Crystal	Symmetry	System	Method	Remark	Result
titanium vanadium selenide (Ti3VSe8)	No. 164	-	r2SCAN+rVV10	-	density of states N(E) averaged over approximately E_F ± 0.4 eV 0.390 states/eV per atom; spin polarization near the Fermi level 36.11 %; maximum local spin moment 1.396 μ_B
Nb2WSi3C6	No. 156	-	PBEsol	-	density of states N(E) averaged over approximately E_F ± 0.4 eV 0.285 states/eV per atom
intermetallic Ti3W2Rh	No. 139	ordered I4/mmm structure with 67% unlike-atom pairs	LDA	-	density of states N(E) averaged over approximately E_F ± 0.4 eV 0.931 states/eV per atom
Cu2SnSiBr12	No. 2	-	LDA+U	-	density of states N(E) averaged over approximately E_F ± 0.4 eV 0.411 states/eV per atom
V10Ru	C2/m	-	PBEsol	-	density of states N(E) averaged over approximately E_F ± 0.4 eV 1.272 states/eV per atom
Y2Cu4As5	I4/mmm	-0.8% uniaxial strain along [110]	MS-PBEl	-	density of states N(E) averaged over approximately E_F ± 0.4 eV 0.296 states/eV per atom
intermetallic HfZr3Zn2Al6	No. 160	-	PBEsol	-	density of states N(E) averaged over approximately E_F ± 0.4 eV 0.509 states/eV per atom
ruthenium bismuth oxide (RuBiO3)	No. 221	-	PBEsol	-	density of states N(E) averaged over approximately E_F ± 0.4 eV 0.823 states/eV per atom
lead cadmium selenide (Pb3CdSe4)	No. 123	P4mm-type ordering	PBEsol	-	density of states N(E) averaged over approximately E_F ± 0.4 eV 0.062 states/eV per atom; energy relative to the ordered P4/mmm structure -0.001 meV per atom
Au2GaSe3	Cc	-	r2SCAN	-	density of states N(E) averaged over approximately E_F ± 0.4 eV 0.413 states/eV per atom
Pb2Cd5SeTe6	No. 160	-	PBEsol	-	density of states N(E) averaged over approximately E_F ± 0.4 eV 0.340 states/eV per atom
Ta3GaC2	P63/mmc	-	WC	-	density of states N(E) averaged over approximately E_F ± 0.4 eV 0.225 states/eV per atom
delta-MoN	No. 186	at p = 10 GPa	LDA (VWN)	-	density of states N(E) averaged over approximately E_F ± 0.4 eV 0.390 states/eV per atom
IrGa4Al	I4/mcm	-1.2% biaxial strain in the (001) plane	r2SCAN	doubtful: the average over energy may be far from the value at the Fermi level itself, and can even change the other way	density of states N(E) averaged over approximately E_F ± 0.4 eV 0.355 states/eV per atom
Ti3MoCo2Si2Ge	No. 46	-	PBEsol	-	density of states N(E) averaged over approximately E_F ± 0.4 eV 0.576 states/eV per atom; energy relative to the ordered Pm structure 1.974 meV per atom
ordered Ta0.5Nb0.5O2	No. 31	at p = 20 GPa	WC	-	density of states N(E) averaged over approximately E_F ± 0.4 eV 0.367 states/eV per atom
intermetallic Fe2Ni9Pb	No. 123	-	PBEsol+SOC	-	density of states N(E) averaged over approximately E_F ± 0.4 eV 0.834 states/eV per atom; maximum local spin moment 2.846 μ_B; largest single-atom μ_orb (magnitude) 0.052 μ_B
tantalum vanadium boride (Ta4VB6)	No. 65	-	SOGGA11	-	density of states N(E) averaged over approximately E_F ± 0.4 eV 0.341 states/eV per atom
intermetallic CoNi2Al8	No. 2	fixed CoNi2Sn8 cell	HSE06	-	density of states N(E) averaged over approximately E_F ± 0.4 eV 0.380 states/eV per atom
titanium zirconium vanadium selenide (TiZrV2Se8)	No. 10	at p = 1 GPa	rev-vdW-DF2	-	density of states N(E) averaged over approximately E_F ± 0.4 eV 0.554 states/eV per atom; spin polarization near the Fermi level 39.21 %; maximum local spin moment 1.102 μ_B
niobium tungsten molybdenum selenide (NbW2MoSe8)	No. 156	-	r2SCAN	-	density of states N(E) averaged over approximately E_F ± 0.4 eV 0.223 states/eV per atom
BaCrV2O8	P-3m1	-	MS2	-	density of states N(E) averaged over approximately E_F ± 0.4 eV 0.229 states/eV per atom; spin polarization near the Fermi level 99.30 %; maximum local spin moment 1.899 μ_B
intermetallic FeNi8Au2	No. 12	-	r2SCAN-L	-	density of states N(E) averaged over approximately E_F ± 0.4 eV 0.985 states/eV per atom; spin polarization near the Fermi level -63.13 %; maximum local spin moment 2.916 μ_B
TaNb2Si6	I212121	I212121 order with 67% unlike pairs	MVS	-	density of states N(E) averaged over approximately E_F ± 0.4 eV 0.276 states/eV per atom
AgCuHgGeSe4	No. 40	+2.4% uniaxial strain parallel to [100]	PBEsol	-	density of states N(E) averaged over approximately E_F ± 0.4 eV 0.416 states/eV per atom; strain energy E_s 1.945 meV per atom; uniaxial stress (tension positive) 1.163 GPa
Hf3C2Sb	No. 194	biaxially strained by +1.5% in the (0001) plane	HSE12s	-	density of states N(E) averaged over approximately E_F ± 0.4 eV 0.308 states/eV per atom
intermetallic AgIn5	No. 140	-	PBEsol	doubtful	density of states N(E) averaged over approximately E_F ± 0.4 eV 0.375 states/eV per atom
YMnFeSi2	F222	at 6 GPa	r2SCAN	-	density of states N(E) averaged over approximately E_F ± 0.4 eV 0.504 states/eV per atom; spin polarization near the Fermi level -29.24 %; maximum local spin moment 2.409 μ_B
intermetallic Nb3Co2Rh	No. 8	at p = 3 GPa	PBEsol	-	density of states N(E) averaged over approximately E_F ± 0.4 eV 1.058 states/eV per atom
Ti3Ru3IrPt2Sn3	No. 44	-	SG4	doubtful: the average over energy may be far from the value at the Fermi level itself, and can even change the other way	density of states N(E) averaged over approximately E_F ± 0.4 eV 0.405 states/eV per atom
intermetallic Ti3Ni4	No. 148	at p = 12 GPa	PBEsol	-	density of states N(E) averaged over approximately E_F ± 0.4 eV 0.856 states/eV per atom
molybdenum palladium selenide (MoPdSe4)	No. 14	-	HSE06	-	density of states N(E) averaged over approximately E_F ± 0.4 eV 0.434 states/eV per atom